## gaseous MoS3⁺, doublet, rearranged, cation of: molybdenum trisulfide
ωB97X-D3(BJ) results
harmonic vibrational frequency of mode 1 of 6 (ascending order): 130 cm-1
harmonic vibrational frequency of mode 2 of 6 (ascending order): 137 cm-1
harmonic vibrational frequency of mode 3 of 6 (ascending order): 261 cm-1
harmonic vibrational frequency of mode 4 of 6 (ascending order): 382 cm-1
harmonic vibrational frequency of mode 5 of 6 (ascending order): 619 cm-1
harmonic vibrational frequency of mode 6 of 6 (ascending order): 633 cm-1

## decomposition of surface-bound CHCHCHCHCHO to surface-bound CHCHCHCCHO and hydrogen adatom on Ir(111)
RPBE//rev-vdW-DF2 results
energy barrier for the surface reaction from the adsorbed initial state: 0.54 eV

## an adlayer of Cp on Al/Sc-terminated Al3Sc(111), 2.03 nm² cell
RPBE//rev-vdW-DF2 results
remark: not checked against measurements; the surface itself rearranges; at best metastable in rev-vdW-DF2; a forced packing, past saturation
mean energy of formation per adsorbate from CH4(g) and H2(g) at 3.9 per nm²: 6.77 eV

## oxygen interstitial defect in a-In-Ga-O, In/Ga = 1/2, at a site where it rests at charge 0 as a peroxide ion, with O bonded to Ga at 1.97 Å, Ga at 1.99 Å, and O bonded to Ga at 2.13 Å, In at 2.23 Å, Fermi level at the conduction band minimum, against ½O2
HISS results
remark: a learned potential made the glass; not checked against measurements, and a related check on crystals missed; a single hole may be bound too weakly; one site in one model
E^f (q = -1): 0.29 eV

## non-crystalline InGaZnO4, O atom (bonded to 1 Ga and 2 Zn; 3.48 Å from the defect) at an O vacancy holding one H (charge -1; as H on metal; the missing O was bonded to 1 Ga and 2 Zn; nearest metals Ga at 1.8 Å, Zn at 2.1 Å, In at 2.5 Å, Zn at 3.0 Å and Zn at 3.4 Å)
HSE06 on r2SCAN geometries results
remark: such values missed their lab check; a learned potential made the glass; metals trap two of the electrons, and in HSE06 such forms are almost never as stable as charge +1; includes a lasting rearrangement of the glass
¹⁷O QCC (C_Q): 5.06 MHz

## amorphous In-Ga-Zn oxide (In:Ga:Zn = 3:1:1), O atom (bonded to 3 In and 1 Zn; 3.09 Å from the defect) at an O vacancy holding one H (charge -1; as H on metal; the missing O was bonded to 2 In and 1 Zn; nearest metals Ga at 1.1 Å, Zn at 1.8 Å, Zn at 2.0 Å, In at 3.3 Å and Zn at 3.4 Å)
HSE06 on r2SCAN geometries results
remark: such values missed their lab check; a learned potential made the glass; it may ionize in a larger cell; metals trap two of the electrons, and in HSE06 such forms are almost never as stable as charge +1
¹⁷O QCC (C_Q): 3.39 MHz

## H absorbed interstitially just under the (0001) surface of Ru, adsorbate density 10.5 H nm⁻² (6/cell), lowest-energy position of the weakest-bound atom for depths from 2.15 to 4.3 Å, remaining adsorbates on the surface
rev-vdW-DF2 results
max. host atom displacement (combined effect of all H in the cell): 0.07 Å
E_strain of the host lattice (whole cell, due to all H atoms): 0.20 eV

## NMe3 adsorbed on β-Si3N4(0001) with 6.0 F and 6.0 NH per nm², molecular adsorption, coverage 0.67 nm⁻²
r2SCAN+rVV10 results
remark: not checked against measurements
E_ads (negative for stable adsorption): -0.54 eV

## monoclinic HfO2 (P21/c), F on O's site next to N on O's site, charge -1, spin 1/2, on the O site with 4 Hf at a mean 2.20 Å and the O site with 3 Hf at a mean 2.08 Å, about C1 symmetry, nucleus: Hf with 7 O at 2.07 to 2.24 Å, 3.19 Å from the atom with the most spin
r2SCAN on HSE06 geometries results
net unpaired spin inside the atomic Voronoi polyhedron: 0.165 electrons

## the reaction PF3* → PF2* + F* on Ni/Si-terminated NiSi(111)
RPBE//rev-vdW-DF2 results
remark: not checked against measurements
reaction energy relative to isolated adsorbed species, without coadsorbate interactions: -1.11 eV

## reaction Rh(acac)* + H* → Rh* + Hacac* on Si-terminated MnP-type RhSi(011) (axes b < a < c), Hacac: acetylacetone (enol), acac: acetylacetonate
RPBE//rev-vdW-DF2 results
remark: the saddle is only one stage's, and another may be higher; the barrier may be far too high, as the path may not begin at the reactant's lowest pose; DFT didn't follow the whole path
activation energy E_a (reference: reactants adsorbed separately): 1.54 eV

## hydroxylated α-Al2O3(0001) slab carrying 15.3 bridging OH groups per square nanometer of surface, Si atom (in ClHSi; bonded to H and Cl, and to 2 O of the surface) of the adsorbed product of the step O-H* + O-SiHCl2* → (O)2SiHCl* + HCl (earlier: SiHCl3 binds at O-H and loses Cl as HCl), surface coverage 0.73 nm⁻²
PBEsol ΔSCF on r2SCAN+rVV10 geometries results
remark: its lab check passed, but had no case like this; the product may have lower forms
Si 2p3/2 XPS binding energy referred to the vacuum level of the surface before adsorption and calibrated to a single measured peak: 105.90 eV

## Sb(NMe2)3 adsorbed on bare Cu(111), molecular adsorption, coverage 1.14 nm⁻²
r2SCAN+rVV10 results
remark: this method missed its lab check
E_ads (negative for stable adsorption): -2.04 eV

## Mg + Cs system (two neutral atoms in free space), lowest-energy state found, with respect to the isolated atoms
scalar-relativistic PBE0 results
remark: not checked against measurements
pair interaction energy at an interatomic distance of 3 Å: 0.687 eV
pair interaction energy at an interatomic distance of 3.25 Å: 0.293 eV
pair interaction energy at an interatomic distance of 3.5 Å: 0.057 eV
pair interaction energy at an interatomic distance of 3.75 Å: -0.069 eV

## gaseous Ru(cymene)(tmm), cymene: p-cymene, tmm: trimethylenemethane
ωB97M-V//PBE0-D3(BJ) results
2S+1 of the ground state: 1

## RuAl (Pm-3m, #221), slip by 1/2[1-11] on (110), ε_⊥ = +3% (tension positive), energies as enthalpies at the resulting constant normal stress
PBEsol on r2SCAN geometries results
remark: not checked against measurements
unstable stacking fault energy γ_usf with in-plane relaxation also allowed: 816 mJ/m²